Simulation summary

crystal  case  functional  remark  result
Se-decorated O vacancy near the interface of amorphous SiO₂ on amorphous InGaZnO₄  0.8 angstroms inside the InGaZnO₄ (amorphous) from interface 1  TASK  one site in one model; the glass itself may hold the carrier; the same calculation in HSE06 missed its lab check  (+2/0) charge transition level above the a-InGaZnO₄ VBM 0.91 eV
N-decorated O vacancy near the interface of amorphous Al₂O₃ on amorphous InGaZnO₄  1.2 angstroms inside the Al₂O₃ (amorphous) from interface 1  TASK  one site in one model; the glass itself may hold the carrier; the passivant doesn't stay bonded at the defect; includes a wider rearrangement of the stack; an unsure charge correction; its depth differs with its charge; the same calculation in HSE06 missed its lab check  (+4/+2) charge transition level above the a-InGaZnO₄ VBM 0.31 eV